formula, symmetry, system, theory, F nearest-neighbour distance at the dislocation core [Å], q_Löwdin(F) at the dislocation core [e], distance of the lowest-energy site from the dislocation core centre [Å], Voronoi excess volume of its most favourable core site before segregation [%]
Mo, Im-3m, "1/2⟨111⟩ edge dislocation with an F interstitial, b = 1/2⟨111⟩, line direction ⟨112⟩, slip plane (110), defect spacing of 7.7 Å along the line", DFT-PBEsol, 2.13, -0.40, 1.9, 6.5